First-principles data

Task: estimate the r2SCAN with a full core hole result for the O atom (of those within 4 Å) whose 1s level changes most at an O vacancy (charge +2) in amorphous mixed oxide of indium, gallium and zinc in the atomic proportions 3:2:1 (remark: such values missed their lab check; a learned potential made the glass; some sites aren't minima in HSE06; some sites include a lasting rearrangement of the glass).
Answer: centre of gravity of the oxygen K-edge absorption spectrum over 528–548 eV, with 1 eV broadening and calibration to the measured peak of ZnO, averaged across the 3 sites with 3 In as bonded neighbours 538.18 eV, O K-edge XAS centroid (528–548 eV, 1 eV broadening, calibrated to the measured ZnO peak), averaged over the 4 sites bonded to 3 In and 1 Ga 538.62 eV, centre of gravity of the oxygen K-edge absorption spectrum over 528–548 eV, with 1 eV broadening and calibration to the measured peak of ZnO, averaged across the 3 sites with 4 In as bonded neighbours 538.28 eV, O K-edge XAS centroid (528–548 eV, 1 eV broadening, calibrated to the measured ZnO peak), averaged over the 3 sites bonded to 1 In and 2 Ga 538.34 eV, O K-edge XAS centroid (528–548 eV, 1 eV broadening, calibrated to the measured ZnO peak, averaged over the 5 O sites bonded to 1 In, 1 Ga and 1 Zn) 538.60 eV and O K-edge XAS centroid (528–548 eV, 1 eV broadening, calibrated to the measured ZnO peak, averaged over the 3 O sites bonded to 1 In, 1 Ga and 2 Zn) 538.43 eV

Task: estimate the r2SCAN with half a core hole result for a random O atom in low-density amorphous InGaZnO4 (4.75 g/cm³) (without defects) (remark: such values missed their lab check; a learned potential made the glass).
Answer: O K-edge XAS centroid (528–548 eV, 1 eV broadening, calibrated to the measured ZnO peak, averaged over 64 sites) 538.84 eV, centroid energy E_c of the O K-edge X-ray absorption spectrum (integration window 528–548 eV, 1 eV broadening, measured ZnO peak as energy calibrant, smallest value for 64 sites) 538.20 eV, O K-edge absorption centroid (528–548 eV, 1 eV broadening, calibrated to the measured ZnO peak, maximum over 64 sites) 539.54 eV, 1σ width of the distribution of O K-edge spectral centroids over 64 absorbing sites 0.28 eV, O K-edge XAS centroid (528–548 eV, 1 eV broadening, calibrated to the measured ZnO peak), averaged over the 7 sites bonded to 2 Ga and 1 Zn 539.09 eV and O K-edge XAS centroid (528–548 eV, 1 eV broadening, calibrated to the measured ZnO peak), averaged over the 9 sites bonded to 2 In and 1 Ga 538.75 eV

Q: What does r2SCAN with a full core hole give for a hydroxyl's O at interstitial H (charge +1) in amorphous mixed oxide of indium, gallium and zinc in the atomic proportions 4:1:1 (remark: such values missed their lab check; a learned potential made the glass; some sites aren't minima in HSE06; some sites include a lasting rearrangement of the glass)?
A: The centre of gravity of the oxygen K-edge absorption spectrum over 528–548 eV, with 1 eV broadening and calibration to the measured peak of ZnO, averaged across the 4 sites with 2 In as bonded neighbours is 539.26 eV, the O K-edge XAS centroid (528–548 eV, 1 eV broadening, calibrated to the measured ZnO peak), averaged over the 4 sites bonded to 2 In and 1 Ga is 539.48 eV, the O K-edge XAS centroid (528–548 eV, 1 eV broadening, calibrated to the measured ZnO peak), averaged over the 6 sites bonded to 2 In and 1 Zn is 539.31 eV, the centre of gravity of the oxygen K-edge absorption spectrum over 528–548 eV, with 1 eV broadening and calibration to the measured peak of ZnO, averaged across the 11 sites with 3 In as bonded neighbours is 539.19 eV, the mean change in the oxygen K-edge X-ray absorption onset energy of the same atom on introducing the defect (30 sites) is 1.88 eV and the O K-edge absorption onset shift relative to the same atom without the defect, minimum over 30 sites is 1.05 eV.

Q: What does LAK with a full core hole on r2SCAN geometries give for a random O atom in amorphous mixed oxide of indium, gallium and zinc in the atomic proportions 2:2:1 (without defects) (remark: such values missed their lab check; a learned potential made the glass)?
A: The O K-edge XAS centroid (528–548 eV, 1 eV broadening, calibrated to the measured ZnO peak, averaged over 64 sites) is 538.45 eV, the centroid energy E_c of the O K-edge X-ray absorption spectrum (integration window 528–548 eV, 1 eV broadening, measured ZnO peak as energy calibrant, smallest value for 64 sites) is 537.94 eV, the O K-edge absorption centroid (528–548 eV, 1 eV broadening, calibrated to the measured ZnO peak, maximum over 64 sites) is 539.16 eV, the 1σ width of the distribution of O K-edge spectral centroids over 64 absorbing sites is 0.26 eV, the O K-edge XAS centroid (528–548 eV, 1 eV broadening, calibrated to the measured ZnO peak), averaged over the 11 sites bonded to 2 In and 1 Ga is 538.32 eV and the O K-edge XAS centroid (528–548 eV, 1 eV broadening, calibrated to the measured ZnO peak, averaged over the 5 O sites bonded to 2 In, 1 Ga and 1 Zn) is 538.57 eV.

Task: estimate the LAK with a full core hole on r2SCAN geometries result for a random O atom in amorphous In-Ga-Zn oxide (In:Ga:Zn = 4:2:3) (defect-free) (remark: such values missed their lab check; a learned potential made the glass).
Answer: O K-edge XAS centroid (528–548 eV, 1 eV broadening, calibrated to the measured ZnO peak), averaged over the 3 sites bonded to 2 In and 2 Zn 538.52 eV, O K-edge XAS centroid (528–548 eV, 1 eV broadening, calibrated to the measured ZnO peak), averaged over the 5 sites bonded to 3 In and 1 Zn 538.38 eV, O K-edge XAS centroid (528–548 eV, 1 eV broadening, calibrated to the measured ZnO peak), averaged over the 7 sites bonded to 1 In and 2 Ga 538.60 eV and O K-edge XAS centroid (528–548 eV, 1 eV broadening, calibrated to the measured ZnO peak, averaged over the 9 O sites bonded to 1 In, 1 Ga and 1 Zn) 538.47 eV

Task: estimate the LAK with a full core hole on r2SCAN geometries result for the O atom (of those within 4 Å) whose 1s level changes most at an O vacancy (charge 0) in amorphous mixed oxide of indium, gallium and zinc in the atomic proportions 10:1:1 (remark: such values missed their lab check; a learned potential made the glass; some sites may ionize in a larger cell; some sites aren't minima in HSE06; some sites include a lasting rearrangement of the glass).
Answer: centre of gravity of the oxygen K-edge absorption spectrum over 528–548 eV, with 1 eV broadening and calibration to the measured peak of ZnO, averaged across the 6 sites with 3 In as bonded neighbours 538.10 eV, centre of gravity of the oxygen K-edge absorption spectrum over 528–548 eV, with 1 eV broadening and calibration to the measured peak of ZnO, averaged across the 8 sites with 4 In as bonded neighbours 538.11 eV, mean change in the oxygen K-edge X-ray absorption onset energy of the same atom on introducing the defect (26 sites) -0.41 eV, O K-edge absorption onset shift relative to the same atom without the defect, minimum over 26 sites -0.84 eV, O K-edge XANES onset shift vs. the same atom without the defect (max of 26 sites) 0.25 eV and standard deviation (1σ) of the O K-edge absorption onset shift over 26 sites 0.25 eV

Task: estimate the LAK with a full core hole on r2SCAN geometries result for a hydroxyl's O at interstitial H (charge +1) in amorphous mixed oxide of indium, gallium and zinc in the atomic proportions 1:1:2 (remark: such values missed their lab check; a learned potential made the glass; some sites include a lasting rearrangement of the glass).
Answer: O K-edge XAS centroid (528–548 eV, 1 eV broadening, calibrated to the measured ZnO peak), averaged over the 9 sites bonded to 1 In and 2 Zn 539.38 eV, centre of gravity of the oxygen K-edge absorption spectrum over 528–548 eV, with 1 eV broadening and calibration to the measured peak of ZnO, averaged across the 3 sites with 3 Zn as bonded neighbours 539.49 eV, mean change in the oxygen K-edge X-ray absorption onset energy of the same atom on introducing the defect (34 sites) 1.94 eV, O K-edge absorption onset shift relative to the same atom without the defect, minimum over 34 sites 0.94 eV, O K-edge XANES onset shift vs. the same atom without the defect (max of 34 sites) 2.53 eV and standard deviation (1σ) of the O K-edge absorption onset shift over 34 sites 0.35 eV